[1-100]-tilt symmetric grain boundary on (11-22) in hcp-Ru
functional: DFT-r2SCAN
min. Ru-Ru interatomic distance, d_min: 2.50 angstrom

RuAl [#221], uniaxial tension along [100] superimposed on a constant hydrostatic pressure of 4 GPa, other stress components relaxed, stress and strain relative to the hydrostatic state
functional: DFT-r2SCAN
shortest interatomic distance d(Ru–Ru) at the highest stress for pairs that were neighbours before straining: 2.83 angstrom
max. Ru-Ru interatomic distance at max. stress (zero-strain neighbor list): 3.45 angstrom
shortest interatomic distance d(Al–Al) at the highest stress for pairs that were neighbours before straining: 2.83 angstrom
max. Al-Al interatomic distance at max. stress (zero-strain neighbor list): 3.45 angstrom
shortest Ru–Al bond length at peak stress among bonds present in the unstrained crystal: 2.64 angstrom
longest Ru-Al distance at maximum stress among pairs that are neighbours in the undeformed lattice: 2.64 angstrom